{"compound": "bare wurtzite ZnO(10-10)", "system": "recoil ejection of Zn from the surface, Zn atom 0.34 Å below the topmost atom, with 3 Zn-O bonds to the surface, 9.847 eV recoil along the outward surface normal, 1.34 nm² cell, 0 K, single trajectory", "method": "r²SCAN molecular dynamics", "ΔE_pot(t = 110.18 fs) [eV]": 7.07, "ΔE_pot(t = 146.18 fs) [eV]": 7.61}
{"compound": "surface reaction HCOOH* → HCOO* + H* on the (211) face of rhodium at an initial methylcyclopentadienyl (MeCp) coverage of 1.7 nm⁻²", "system": "A = 1.78 nm²", "method": "rev-vdW-DF2", "remark": "this method missed its lab check on clean surfaces' barriers; the layer has a lower arrangement that the search missed; the clean surface's cell may differ in width", "ΔEa,app (covered − clean), with gas-phase reference states [eV]": -0.14}
{"compound": "adsorbed Al(Me-amd)(C2H5)2 on the aluminum-terminated (100) face of NiAl", "system": "Me-amd: N,N'-dimethylacetamidinate", "method": "detailed balance with unit sticking on optB88-vdW//rev-vdW-DF2", "remark": "the same calculation in rev-vdW-DF2 missed its lab check on binding energies; a bond is so stretched that an adsorbate may be little more than its pieces", "log10 of the thermal desorption rate constant k_des in s⁻¹ at 200 °C": -12.4, "log10 of the thermal desorption rate constant k_des in s⁻¹ at 300 °C": -6.2, "log10 of the thermal desorption rate constant k_des in s⁻¹ at 400 °C": -2.0}
{"compound": "NTa2", "space_group": "P-31m", "system": "Sb hopping between interstitial positions", "method": "r2SCAN meta-GGA", "Bader charge on Sb at the saddle point [e]": -0.69, "Sb magnetic moment at the saddle point [μ_B]": 0, "transition-state relaxation volume [Å3]": 24.3, "d_min(Sb-Ta) at the TS [Å]": 2.40, "d_min(Sb-N) at the TS [Å]": 2.81}
{"compound": "hydroxylated monoclinic HfO2(-111), with 2.3 terminal OH and 2.3 bridging OH per nm²", "system": "reaction O-H* + O-WF5* → (O)2WF4* + HF (later ligand exchange; following O-H* + WF6 → O-WF5* + HF; the grafted W is bonded to two O of the surface), 1.31 nm² cell", "method": "r²SCAN+rVV10", "zero-point correction to the activation barrier [eV]": -0.06, "change in zero-point energy on reaction to the separated products [eV]": -0.11}
{"compound": "bixbyite In2O3", "space_group": "Ia-3", "system": "interstitial Ni, charge +2, 2 unpaired electrons, no free-carrier scattering, 1e20 defects/cm³", "method": "PBEsol (partly with r²SCAN force constants) + T-matrix and Boltzmann transport", "remark": "the same calculation in r2SCAN missed its lab check on dopants that give free carriers; the defect's scattering is probably a little low; leaves out scattering by the defect's spin or reorientation", "decrease in the lattice contribution to the thermal conductivity at 300 K [%]": 18, "300 K thermal resistivity rise due to defects [m K/kW]": 17}
{"compound": "initially bare Cu2O(111), after replacing 4.8 O per nm² by 2 Cl each", "system": "reaction O(surface) + 2 HCl(g) → 2 Cl(surface) + H2O(g), 1.24 nm² cell", "method": "rev-vdW-DF2//r²SCAN+rVV10", "remark": "not checked against measurements; a rebuilt layer, which a real surface needn't reach", "mean energy of reaction for building up this coverage from zero [eV]": -2.15, "mean differential reaction energy over the coverage step from 2.4 per nm² to this coverage [eV]": -1.81}
{"compound": "cyclo[CCCHCHCH]* → CHCHCHCC* on the Al-terminated (10-11) slab of Ni2Al3", "method": "harmonic transition-state theory on r²SCAN+rVV10//rev-vdW-DF2", "remark": "the same calculation in rev-vdW-DF2 missed its lab check on barriers", "base-10 logarithm of the forward reaction rate constant in s⁻¹ at 200 °C": -9.0, "base-10 logarithm of the forward reaction rate constant in s⁻¹ at 300 °C": -5.1, "base-10 logarithm of the forward reaction rate constant in s⁻¹ at 400 °C": -2.4, "log10 of the reverse rate constant in s⁻¹ at 300 °C": -0.5}
{"compound": "amorphous ternary oxide containing indium and zinc in a mole ratio of 1 to 2", "system": "O atom (bonded to 1 In and 3 Zn; 3.66 Å from the defect) at interstitial H (charge +1; as a hydroxyl; nearest metals Zn at 2.2 Å, In at 2.5 Å, In at 2.7 Å, Zn at 2.8 Å and Zn at 2.9 Å)", "method": "r2SCAN meta-GGA", "remark": "not checked against measurements; a learned potential made the glass; without the cell's charged background, about 0.2 eV higher per unit of positive charge; with the core hole its sign may differ", "initial-state ΔBE(O 1s) vs. the O mean in the defect-free film [eV]": 0.36, "change in the atom's initial-state O 1s binding energy on introducing the defect [eV]": 0.16}
{"compound": "β-N4Si3", "system": "complex formed by a H interstitial and a Si vacancy defect, spin magnetic moments of 1 and 0 μB in charge states 0 and -1, respectively", "method": "r2SCAN meta-GGA", "remark": "such values missed their lab check", "effective phonon energy at charge 0, 0/-1 configuration coordinate [meV]": 60, "lattice relaxation energy in charge state -1, starting from the relaxed structure of charge state 0 [eV]": 0.76, "Huang–Rhys factor S for relaxation in charge state -1 from the geometry of charge state 0": 8.9, "effective phonon energy at charge -1, 0/-1 configuration coordinate [meV]": 76, "luminescence band width at 0 K for capture of an electron by the defect with charge 0 [eV]": 0.64}
{"compound": "amorphous ternary oxide containing indium and gallium in a mole ratio of 2 to 1", "system": "Ga atom (neighbours O at 1.87, 1.88 and 1.91 Å; H at 1.55 Å; nearest metal Ga at 3.17 Å; 1.56 Å from the defect) at an O vacancy holding one H (charge +1; as H on metal; the missing O was bonded to 2 In and 2 Ga; nearest metals Ga at 1.8 Å, Ga at 2.6 Å, In at 2.7 Å, Ga at 3.5 Å and Ga at 3.5 Å)", "method": "HSE06 on r²SCAN geometries", "remark": "such values missed their lab check; a learned potential made the glass; includes a lasting rearrangement of the glass", "⁷¹Ga quadrupolar coupling constant C_Q [MHz]": -24.7, "electric field gradient asymmetry parameter": 0.71}
{"compound": "germanium-doped Hf0.75Zr0.25O2, monoclinic P21/c polymorph, 3.12% cation-site doping", "system": "no applied stress, one SQS realization with cell contents Hf23Zr8GeO64", "method": "r²SCAN+rVV10", "mean static dielectric constant at fixed strain": 18.0, "lowest principal static dielectric constant at constant strain": 15.0, "ε2^S (static, ε1^S ≤ ε2^S ≤ ε3^S, principal values)": 18.5, "largest principal static dielectric constant at fixed strain": 20.5}
{"compound": "sphalerite-type ZnO with Al occupying 8.33% of the cation sublattice and compensating vacancies occupying 4.17% of it", "system": "no applied stress, one SQS realization with cell contents Zn42Al4O48", "method": "r²SCAN+rVV10", "average QTAIM atomic charge of Zn [e]": 1.28, "average QTAIM atomic charge of Al [e]": 2.56, "average QTAIM atomic charge of O [e]": -1.34}
{"compound": "amorphous ternary oxide containing indium and zinc in a mole ratio of 1 to 5", "system": "Zn atom (bonded to 4 O; to 5 O without the defect; 3.19 Å from the defect) at an O vacancy (charge 0; the missing O was bonded to 1 In and 3 Zn; nearest metals Zn at 1.7 Å, In at 1.8 Å, Zn at 2.1 Å, Zn at 2.2 Å and Zn at 3.2 Å)", "method": "r2SCAN meta-GGA", "remark": "such values missed their lab check; a learned potential made the glass; includes a lasting rearrangement of the glass", "nuclear quadrupole coupling constant C_Q of ⁶⁷Zn [MHz]": 47.0, "electric field gradient asymmetry parameter": 0.63}
{"compound": "AlSc", "space_group": "Pm-3m", "system": "vacancy-assisted Sn migration, starting from Sn_Sc + V_Sc, lowest-energy pair with Sn moved to the Al site", "method": "optB86b-vdW on r²SCAN geometries", "remark": "not checked against measurements; may not be converged with the cell's size; the host rearranges differently round the pair and the lone vacancy", "Eb(solute–vacancy), with Eb > 0 for attraction [eV]": 0.57}
{"compound": "the gas-phase dissociation Ga(NH2)(NHtBu)2⁺ → Ga(NH2)(NHtBu) + NHtBu⁺ (rearranged)", "method": "ωB97M-V//ωB97X-D3(BJ)", "remark": "not checked against measurements", "dissociation energy at 0 K [eV]": 0.89}